We ran DFT-HSE06 on a N monovacancy in beta-Si3N4 (charge 0, spin 1/2, on the N site with 3 Si at a mean 1.73 Å, about Cs symmetry, nucleus: Si with 3 N at 1.73 to 1.74 Å, with the most spin) and found that its site spin magnetisation (Voronoi-cell integration) is 0.444 electrons, its s contribution to the site's PAW-sphere spin magnetisation is 0.086 electrons, its l = 1 component of the spin population in the atom's PAW sphere is 0.141 electrons and its N_d↑ − N_d↓ in the atom's PAW sphere is 0.011 electrons.
When As incorporated on the Si sublattice adjacent to N incorporated on the C sublattice in 4H-SiC (P6_3mc) (4H polytype, charge +1, spin 1/2, on the hexagonal site of C and the quasi-cubic site of Si, about Cs symmetry, nucleus: Si with 4 C at 1.88 Å, 3.03 Å from the atom with the most spin) is calculated with PBEsol on HSE06 geometries, the site spin magnetisation (Voronoi-cell integration) is 0.023 electrons.
We ran r2SCAN on HSE06 geometries on H in an interstitial position adjacent to N in an interstitial position in monoclinic HfO2 (P2_1/c) (charge -1, spin 1/2, about C1 symmetry, nucleus: Hf with 7 O at 2.05 to 2.36 Å and 1 N at 2.32 Å, 2.32 Å from the atom with the most spin) (remark: this charge is never the stable one) and found that its site spin magnetisation (Voronoi-cell integration) is 0.028 electrons.
When a W substitutional in diamond cubic Si (charge 0, spin 1, about Td symmetry, nucleus: Si with 3 Si at 2.36 Å and 1 W at 2.45 Å, 2.45 Å from the atom with the most spin, mean of 4 alike) is calculated with DD-PBE0 on HSE06 geometries, the site spin magnetisation (Voronoi-cell integration) is 0.034 electrons.
When H in an interstitial position adjacent to a native O interstitial in alpha-quartz SiO2 (P3_221) (charge 0, spin 1/2, about C1 symmetry, nucleus: Si with 4 O at 1.60 to 1.64 Å, 2.68 Å from the atom with the most spin) is calculated with DFT-HSE06, the site spin magnetisation (Voronoi-cell integration) is -0.004 electrons, the s contribution to the site's PAW-sphere spin magnetisation is -0.001 electrons and the l = 1 component of the spin population in the atom's PAW sphere is -0.002 electrons.
We ran DFT-HSE06 on a vacancy of O next to a vacancy of Sn in rutile SnO2 (P42/mnm) (charge -1, spin 1/2, about C1 symmetry, nucleus: Sn with 6 O at 2.06 to 2.09 Å, 3.58 Å from the atom with the most spin) and found that its site spin magnetisation (Voronoi-cell integration) is -0.001 electrons and its l = 1 component of the spin population in the atom's PAW sphere is -0.001 electrons.